SrMn2P2 [P-3m1], (11-20) surface, 3.8 Å film
functional: r2SCAN
remark: doubtful: it includes the strain energy of another functional's geometry
surface energy: 0.81 J/m2

CuGaW2O8 [P2]
functional: r²SCAN+D3(BJ)
remark: doubtful: it includes the strain energy of another functional's geometry
formation energy: -2.03 eV/atom